Calculated properties

Calculations on WCu(001) surface (space group Cmme) (film thickness 8.0 Å) with LDA yield a workfunction of 5.69 eV. Calculations on HfPdSi(010) surface (space group Pnma) (film thickness 3.9 Å) with AM05 yield a workfunction of 4.26 eV. Calculations on a 2D sheet of MgFeClBr3 with PBE yield a workfunction of 5.20 eV. Calculations on the (10-10) surface of LiAgF2 (space group R-3m) (3.4 Å film) with revPBE+D3(BJ) yield a workfunction of 4.69 eV.